Computed values

Within MACE-MPA-0 (machine-learned potential), AlNb$_2$Ti in No. 131 is found to have an E$_{form}$ of -0.22 eV per atom.